{"compound": "SiH2F2 adsorbed on Ir(211)", "method": "optB88-vdW//rev-vdW-DF2", "remark": "the same calculation in rev-vdW-DF2 missed its lab check; some starts fell apart, so it may be short-lived", "chemisorption or physisorption energy (negative if bound) [eV]": -0.38, "formation energy w.r.t. HF(g) + SiH4(g) + H2(g) [eV]": -2.97}
{"compound": "SiCl3F adsorbate on TaSi2(10-12), Si-terminated", "method": "rev-vdW-DF2", "remark": "this method missed its lab check", "chemisorption or physisorption energy (negative if bound) [eV]": -0.40, "reaction energy of formation from gaseous HF, SiH4, HCl and H2 [eV]": -4.03}
{"compound": "CO adsorbed on Mo(110) precovered with 8.9 CO per nm²", "system": "1.12 nm² cell", "method": "rev-vdW-DF2", "remark": "this method missed its lab check on clean surfaces", "chemisorption or physisorption energy (negative if bound) [eV]": -1.72, "change in adsorption energy relative to the clean surface (positive = weaker binding) [eV]": 0.26}
{"compound": "thiophene adsorbed on β-Si3N4(0001) with 6.0 F and 6.0 NH per nm²", "system": "undissociated, 0.67 molecules/nm²", "method": "RPBE-D3//r2SCAN+rVV10", "remark": "not checked against measurements", "E_slab+ads − E_slab − E_ads,free [eV]": -0.44}
{"compound": "SiH3(NEt2) adsorbed on bare α-Al2O3(0001)", "system": "undissociated, 0.73 molecules/nm²", "method": "HSE06-D3//r2SCAN+rVV10", "remark": "not checked against measurements; partly dissociated, with a bond stretched by over 18%; at best metastable, as a reacted form is lower in r2SCAN+rVV10", "E_slab+ads − E_slab − E_ads,free [eV]": -2.57}
{"compound": "Rh(acac)(cod) adsorbed on Rh(111) precovered with 3.8 NH per nm²", "system": "1.57 nm² cell, acac: acetylacetonate, cod: 1,5-cyclooctadiene", "method": "rev-vdW-DF2", "remark": "this method missed its lab check on clean surfaces", "chemisorption or physisorption energy (negative if bound) [eV]": -1.92, "change in adsorption energy relative to the clean surface (positive = weaker binding) [eV]": 0.76}
{"compound": "OH on clean α-MoO3(010)", "system": "undissociated, 0.77 molecules/nm²", "method": "r2SCAN+rVV10", "remark": "not checked against measurements", "E_slab+ads − E_slab − E_ads,free [eV]": -0.30}
{"compound": "CO2/monoclinic HfO2(-111) adsorption system, bare surface", "system": "undissociated, 0.76 molecules/nm²", "method": "HSE06-D3//r2SCAN+rVV10", "E_slab+ads − E_slab − E_ads,free [eV]": -1.42}